First-principles data

r2SCAN run on triclinic YTh3P7Cl (P1), near configuration finished: defect–defect interaction energy (negative if attractive) = 0.637 eV
RPBE run on ZrTiSi4 (Amm2), (010) surface, 7.2 Å film finished: WF = 4.23 eV
WC run on InGa3As3Sb (Cm), (010) surface, 8.3 Å film finished: IP = 4.90 eV
PBE run on cubic Sc3AlN4 (Pm-3m), silicon-on-nitrogen substitution (next to 6 Sc), substitution level 1/16 finished: energy of substitution = 7.93 eV
SevenNet-l3i5 (machine-learned potential) run on Ti4Ni4Ge2PtSi (Pm) finished: E_form = -0.71 eV per atom
rev-vdW-DF2 run on 1T-iron(II) chloride (P-3m1), two-dimensional crystal, thickness of 2 layers finished: cleaving energy = 0.25 J m⁻²
PBE+D3(BJ) run on monoclinic Sn3SSe5 (Cm), two-dimensional crystal, thickness of 4 layers finished: cleaving energy = 0.37 J m⁻²
PBEsol run on tetragonal NbSiAs (P4/nmm), neutral arsenic monovacancy, 24-atom cell, chemical potentials of the pure elements finished: formation energy E_f = 2.91 eV
r2SCAN run on ZnO, (100) film, about 11 Å thick, with Cd for the outermost Zn finished: CBM depth below vacuum = 4.51 eV
PBE run on monoclinic CoNiSi4(0 0 1) surface (C2/m), t_film = 12.9 Å finished: density of states N(E) averaged over approximately EF ± 0.2 eV = 0.367 states/eV per atom
PBE run on AlB2 (aluminum diboride), film with its surfaces parallel to the (10-11) planes, approximately 12 Å thick, with Mn on the outermost Al sites finished: net spin moment = 0.33 Bohr magnetons per atom
LDA run on tetragonal BaZrAg2Sb4 (P4mm), tungsten-on-zirconium substitution, substitution level 1/4 (remark: doubtful) finished: energy of substitution = 4.21 eV
PBE+D3(BJ) run on trigonal Ga4TeSe2S (P3m1), neutral gallium-on-selenium antisite defect (site 1 of 2), 32-atom cell, chemical potentials of the pure elements finished: formation energy E_f = 2.83 eV
r2SCAN run on orthorhombic HfSn3O8 (C222), neutral tin monovacancy (site 2 of 2), 36-atom cell, chemical potentials of the pure elements finished: formation energy E_f = 12.58 eV
PBE run on CdSn2Te3 (P-3m1), neutral Cd interstitial, 24-atom cell, from the pure elements (remark: doubtful) finished: formation energy E_f = 1.12 eV
HSE06 run on Bi3SbTe6, neutral antimony-on-bismuth antisite defect (site 1 of 3) in a sheet, simulation box of 20 atoms finished: calculated maximum gap around the Fermi energy = 1.133 eV, calculated E_gap (HOMO-LUMO) = 1.133 eV
r2SCAN run on rhombohedral Sn3PtS7Se (R3m) finished: unit-cell parameter a = 7.435 Å, cell parameter along the c axis = 17.65 Å
PBEsol run on orthorhombic HfTiGe2(0 1 0) surface (Amm2), t_film = 5.7 Å finished: WF = 4.10 eV
PBE run on MgZnO2 (R-3m), (11-20) surface, 7.6 Å film finished: calculated Eg = 0.68 eV [experiment: Mg0.5Zn0.5O (alloy): band gap = 4.5 eV (film, metastable solid solution)]
r2SCAN run on tetragonal CdHgSe2 (P-4m2), neutral mercury-on-cadmium antisite defect, 32-atom cell, chemical potentials of the pure elements (remark: doubtful: it includes the strain energy of another functional's geometry) finished: formation energy E_f = 1.04 eV
PBEsol run on hexagonal PtTe(10-10) surface (P63/mmc), t_film = 7.3 Å finished: density of states N(E) averaged over approximately EF ± 0.2 eV = 0.521 states/eV per atom
SevenNet-l3i5 (machine-learned potential) run on rutile-type zirconium dioxide(0 0 1) surface, t_film = 8.2 Å finished: surface energy = 1.70 J m⁻² [experiment: ZrO2 (monoclinic, P21/c): mean surface energy = 1.9 J/m² (surface enthalpy, derived from calorimetric data)]
MACE-MPA-0 (machine-learned potential) run on tetragonal SiO2 (silicon dioxide) (I-4), (1 1 0) facet, t_film = 6.3 Å (remark: doubtful) finished: surface energy = 1.59 J m⁻² [experiment: SiO2 (amorphous): mean surface energy = 0.27 J/m² (surface enthalpy)]
SevenNet-0 (machine-learned potential) run on orthorhombic In2AlAs2Sb (Imm2) finished: G_VRH = 17.42 GPa, E_VRH = 46.43 GPa, Hill-averaged Poisson ratio = 0.332, HV (empirical estimate) = 2.631 GPa, longitudinal acoustic velocity (polycrystalline average) = 3.749 km/s, vt (polycrystal) = 1.879 km/s